DFT results

Hf2Ga (I4/mcm) by PBE -> E_form -0.40 eV/atom
Tl2TeO3 (P21/c) by r2SCAN+rVV10 -> E_form -1.00 eV/atom
La2Co13Si4 (C2/m) by PBE -> E_form -0.27 eV/atom
Be2NiSiS4 (Pmn2_1) by PBE -> E_form -0.63 eV/atom
Na3FeO4 (C2/m) by r2SCAN+U -> E_form -1.47 eV/atom
LiAlSiS4 (I-4) by r2SCAN+rVV10 -> E_form -1.15 eV/atom
BiI3-type VI3 by r2SCAN+rVV10 -> E_form -0.69 eV/atom; vs measured: formation enthalpy -67 kcal/mol (BiI3 type, 298 K)
CuTaO3 (C2/m) by r2SCAN -> E_form -2.27 eV/atom